Simulation summary

According to DFT (r2SCAN), the V_Nb (q = 0) defect (site 2 of 2) in SnNb3S8 [Imm2, orthorhombic] (24 atoms/cell) (remark: doubtful) has a density of states within about 0.4 eV of the Fermi level of 0.419 states/eV per atom.

According to PW91, the (11-20) facet of In2NP [P3m1, trigonal] (slab thickness = 5.8 Å) has an electron affinity of 4.6 eV.

At the DFT (r2SCAN) level, the V_H (q = 0) defect in KCsHCl [P4mm, tetragonal] (32 atoms/cell) shows a calculated widest gap near the Fermi level of 2.189 eV and a calculated gap between filled and empty levels of 0.821 eV.

At the RPBE level, the (100) surface of Al3P2As [Pmn21] (5.9 Å film) (remark: doubtful: it includes the strain energy of another functional's geometry) shows a surface energy of 0.8 J/m².

At the DFT-PBE level, a neutral Cu interstitial in diamond-cubic Ge [Fd-3m] (32-atom cell) shows a calculated gap between filled and empty levels of 0.000 eV.

At the DFT (r2SCAN) level, a neutral O vacancy in Si2N2O [Cmc21] (30-atom cell) shows a mean outward shift of the defect site's first shell of neighbours of -0.242 Å and a largest shift of a host atom of 0.255 Å.

At the MACE-MPA-0 (machine-learned potential) level, the Ce_Si defect (site 1 of 2) in ordered Ge0.5Si2.5N4 [I-4, tetragonal] (site fraction 1/10) shows a substitution energy of 0.1 eV.

According to DFT-PBEsol, the (001) facet of Ti2WNbO8 [Immm, orthorhombic] (slab thickness = 6.8 Å) has a density of states within about 0.2 eV of the Fermi level of 0.917 states/eV per atom.

According to optB88-vdW, the (10-10) surface of delta′-NbN [P63/mmc] (10.3 Å film) (remark: doubtful: it includes the strain energy of another functional's geometry) has a surface energy of 2.5 J/m².

According to WC, the (100) facet of C54 TiGe2 (slab thickness = 3.8 Å) has a work function of 4.1 eV.

At the DFT (r2SCAN) level, Cl substituting for O (next to 4 Zn) in MgZn5O6 [P2] (1 in 12) shows a calculated widest gap near the Fermi level of 1.531 eV and a calculated gap between filled and empty levels of 0.000 eV.

At the PBE+D3(BJ) level, SnHfS2Se2 [Pm, monoclinic] shows a mean spacing of the layers of 5.967 Å.

According to revPBE+D3(BJ), the (010) facet of CdP4 [P21/c, monoclinic] (slab thickness = 7.7 Å) (remark: doubtful: the cells may differ in a second way, such as a distortion that only some of them made, so their differences needn't come from the stated change) has an electron affinity of 4.4 eV.

According to DFT-PBEsol, the (10-10) facet of wurtzite ZnO (slab thickness = 8.4 Å) has a calculated band gap of 1.0 eV. When bulk ZnO (adamantine, P63mc) is measured, the band gap is 3.3 eV (300 K).

At the PET-OMat-S (machine-learned potential) level, the (11-20) facet of GeSiC [P3m1, trigonal] (slab thickness = 9.9 Å) shows a surface energy of 0.8 J/m².

According to DFT-PBE, the (010) facet of CrLi2O3 [Cc, monoclinic] (slab thickness = 4.2 Å) has an ionization energy of 3.2 eV.